First-principles data

hexagonal NbPb₂ (P6₂22, #180)
functional: PET-MAD-S 1.6 (machine-learned potential)
shear modulus (Hill average): 47.78 GPa
Young's modulus (Hill average): 122.2 GPa
elastic constant C11: 149.4 GPa
elastic constant C12: 44.82 GPa
elastic constant C13: 66.12 GPa
elastic constant C33: 183.9 GPa

tetragonal ordered Cd₀.₅Zn₀.₅Se (I4̄2d, #122)
functional: r2SCAN
shear modulus (Hill average): 21.81 GPa
Young's modulus (Hill average): 58.21 GPa
elastic constant C11: 77.31 GPa
elastic constant C12: 50.26 GPa
elastic constant C13: 49.73 GPa

rock-salt GeSe (Fm-3m)
functional: MACE-MPA-0 (machine-learned potential)
shear modulus (Hill average): 33.24 GPa
Young's modulus (Hill average): 84.67 GPa
elastic constant C11: 159.3 GPa
elastic constant C12: 13.81 GPa
elastic constant C44: 18.46 GPa
Poisson's ratio (Hill average): 0.274

SnSi7 (P-4m2)
functional: SevenNet-0 (machine-learned potential)
shear modulus (Hill average): 38.09 GPa
Young's modulus (Hill average): 98.21 GPa
elastic constant C11: 133.9 GPa
elastic constant C12: 44.45 GPa
elastic constant C13: 57.19 GPa
elastic constant C33: 113.4 GPa